At the hybrid DFT (HSE06) level, the (001) face of orthorhombic LaIrIn4 in Pmma (14.9 Å film) shows a mean density of states in a window of roughly ±0.2 eV centred on EF of 0.329 states/eV per atom.
According to DFT (PBEsol), the (10-11) face of rhombohedral RuIr4 in R-3m (9.3 Å film) has a mean density of states in a window of roughly ±0.2 eV centred on EF of 1.162 states/eV per atom.
At the DFT-LDA level, the (010) face of orthorhombic SrPdNiGa5 in Imm2 (7.1 Å film) shows a mean density of states in a window of roughly ±0.2 eV centred on EF of 0.539 states/eV per atom.
At the rev-vdW-DF2 level, a (100) film of Sc2PdSi2 (about 13 Å thick (on the ordered crystal's own axes), with Zr for the outermost Sc) shows a mean density of states in a window of roughly ±0.2 eV centred on EF of 0.539 states/eV per atom.
At the r2SCAN+SOC level, the (110) face of tetragonal Y5RuIr4 in P4/mmm (9.6 Å film) (remark: doubtful) shows a mean density of states in a window of roughly ±0.2 eV centred on EF of 0.582 states/eV per atom.
At the N12 level, the (11-20) surface of Co3Cu2Al2 in R3m (5.2 Å film) shows a mean density of states in a window of roughly ±0.2 eV centred on EF of 0.862 states/eV per atom, a spin polarisation near the Fermi level of -58.44 % and a maximum atom-resolved spin moment of 1.716 μ_B.
According to HSE12s, La4InGa3 in R-3m has a mean density of states in a window of roughly ±0.2 eV centred on EF of 0.378 states/eV per atom.
According to DFT (PBEsol), Ti3WIr2 in P4/mmm has a mean density of states in a window of roughly ±0.2 eV centred on EF of 0.662 states/eV per atom.
According to MGGAC, a (001) film of WPd4 (about 8 Å thick) has a mean density of states in a window of roughly ±0.2 eV centred on EF of 0.792 states/eV per atom.
At the SG4 level, the (100) face of tetragonal CaPtCuGa2 in P4/nmm (8.5 Å film) (remark: doubtful: the cells may differ in a second way, such as a distortion that only some of them made, so their differences needn't come from the stated change) shows a mean density of states in a window of roughly ±0.2 eV centred on EF of 0.478 states/eV per atom.
According to DFT (PBEsol), the (11-20) surface of ScPo in P63/mmc (6.0 Å film) has a mean density of states in a window of roughly ±0.2 eV centred on EF of 0.831 states/eV per atom.
At the DFT (PBEsol) level, the (100) face of tetragonal PdZrAs2 in P4/nmm (13.5 Å film) shows a mean density of states in a window of roughly ±0.2 eV centred on EF of 0.619 states/eV per atom.
According to hybrid DFT (HSE06), tetragonal MoIr3Al2 in P4/mmm has a mean density of states in a window of roughly ±0.2 eV centred on EF of 0.149 states/eV per atom.
At the hybrid DFT (HSE06) level, the (10-10) face of trigonal Fe2Co3Ge in P-3m1 (10.3 Å film) shows a mean density of states in a window of roughly ±0.2 eV centred on EF of 0.159 states/eV per atom, a spin polarisation near the Fermi level of 65.52 % and a maximum atom-resolved spin moment of 3.417 μ_B.
According to DFT (PBEsol), the (010) face of orthorhombic Fe5PtPdNi3 in Amm2 (5.4 Å film) has a mean density of states in a window of roughly ±0.2 eV centred on EF of 0.964 states/eV per atom and a maximum atom-resolved spin moment of 3.089 μ_B.
At the HSEsol level, the (001) face of tetragonal YAu2 in I4/mmm (17.9 Å film) shows a mean density of states in a window of roughly ±0.2 eV centred on EF of 0.439 states/eV per atom.
At the hybrid DFT (HSE06) level, tetragonal AuCu3 in I4/mmm shows a mean density of states in a window of roughly ±0.2 eV centred on EF of 0.224 states/eV per atom and an avg. Fermi velocity vF of 13.16 10⁵ m/s.
According to mBEEF, a (110) film of MgScAu2 (about 9 Å thick) has a mean density of states in a window of roughly ±0.2 eV centred on EF of 0.521 states/eV per atom.
At the DFT (PBEsol) level, a (001) film of Ba2Sr2Zn (about 13 Å thick (on the ordered crystal's own axes)) shows a mean density of states in a window of roughly ±0.2 eV centred on EF of 1.159 states/eV per atom.
At the MS-PBEl level, the (110) face of orthorhombic NiO2F in C2221 (11.9 Å film) shows a mean density of states in a window of roughly ±0.2 eV centred on EF of 0.215 states/eV per atom, a spin polarisation near the Fermi level of 97.63 % and a maximum atom-resolved spin moment of 1.377 μ_B.
At the DFT (PBEsol) level, the (11-20) surface of SrZn3 in R-3m (4.3 Å film) shows a mean density of states in a window of roughly ±0.2 eV centred on EF of 0.865 states/eV per atom.
According to WC, a (100) film of PdNi4 (about 7 Å thick ({211} on the underlying cubic axes)) has a mean density of states in a window of roughly ±0.2 eV centred on EF of 1.708 states/eV per atom, a spin polarisation near the Fermi level of -79.62 % and a maximum atom-resolved spin moment of 0.792 μ_B.
According to hybrid DFT (HSE06), tetragonal TiTa4Mo5 in P4/mmm has a mean density of states in a window of roughly ±0.2 eV centred on EF of 0.793 states/eV per atom.
At the hybrid DFT (HSE06) level, the (100) face of tetragonal MoIr2Co in I4/mmm (5.7 Å film) shows a mean density of states in a window of roughly ±0.2 eV centred on EF of 0.578 states/eV per atom, a spin polarisation near the Fermi level of 6.49 % and a maximum atom-resolved spin moment of 2.459 μ_B.